Computed values

Ti5VAg8 in Cmmm, #65 by GGA-PBEsol (remark: not the ground state; doubtful: the cell and its end members may not have kept one structure) → energy of mixing from Ti3Ag4 and V3Ag4 in the I4/mmm structure 35.19 meV/atom